Crystal, Case, Method, Remark, Ionization energy (adiabatic) [eV], Vertical electron affinity (VEA) [eV], Adiabatic electron affinity EA_ad [eV], Anion vertical electron detachment energy (VEDE) [eV]
gaseous GeCl4, name: germanium tetrachloride, PBE0-D3(BJ)//ωB97X-D3(BJ), not checked against measurements, 11.15, 0.79, 1.98, 3.56